We ran r2SCAN meta-GGA on a Zn atom (bonded to 4 O; to 5 O without the defect; 3.64 Å from the defect) at interstitial H (charge -1; as a hydroxyl; nearest metals In at 2.6 Å, Ga at 2.6 Å, In at 2.7 Å, Ga at 2.8 Å and In at 2.8 Å) in amorphous 2:3:1 indium-gallium-zinc oxide (remark: not checked against measurements; a learned potential made the glass; metals trap two of the electrons, and in HSE06 such forms are almost never as stable as charge +1; includes a lasting rearrangement of the glass; without the cell's charged background, about 0.2 eV higher per unit of positive charge; with the core hole its sign may differ) and found that its initial-state Zn 1s binding-energy shift (relative to its element's mean in the defect-free film) is -0.05 eV and its initial-state Zn 1s binding-energy shift (relative to the same atom without the defect) is -0.23 eV. When the aqueous conversion of [La(C6H5O7)(OH)(H2O)5]⁻ (square antiprismatic, singlet, ligand bound by 2 carboxyl O, protonated at alcohol O) to [La(C6H5O7)(OH)(H2O)4]⁻ (dodecahedral, singlet, ligand bound by 1 alcohol OH and 2 carboxyl O, protonated at coordinated alcohol O) (balanced by liquid water; ligand, in any protonation state: citrate) is calculated with r²SCAN-D4/SMD//B3LYP-D4 with no outer waters (remark: not checked against measurements), the standard Gibbs energy change at 25 °C is -5.4 kJ/mol. We ran B3LYP-D4/C-PCM on the third transition state for cleavage of the Zr–O bond in the ZrO2 cluster model Zr(OH)3-OZr(OH)3 by HF2⁻ in aqueous solution (1 further explicit water, etchant at 1 mol/L, a path on which the metal first binds the new group; at this point: H transfer) and found that its Zr-O distance (bond to the leaving group) is 2.251 Å and its magnitude of the imaginary frequency is 1204 cm-1. When Ca on Al's site next to Li on Al's site in wurtzite AlN (space group P63mc) (in its lowest form at each charge) is calculated with DD-r²SCAN (remark: not checked against measurements), the relaxation volume (charge 0) is 13.7 Å³, the slope of the formation energy with tensile biaxial strain in the (001) plane (charge 0) is -254 meV/%, the slope of the formation energy with tensile strain under uniaxial stress along [100] (charge 0, minimum over orientations) is -165 meV/% and the slope of the formation energy with tensile strain under uniaxial stress along [100] (charge 0, maximum over orientations) is 35 meV/%.